Crystal; System; Functional; Generalised configuration coordinate offset ΔQ between the +3 and +2 charge states [amu^½ Å]; Largest atomic displacement between the +3 and +2 charge states [Å]
β-SiC; chlorine dopant on a carbon site (Cl_C), spin-polarized, total moment 0 μB at charge state +3 and 1 μB at charge state +2; HSE06; 0.29; 0.02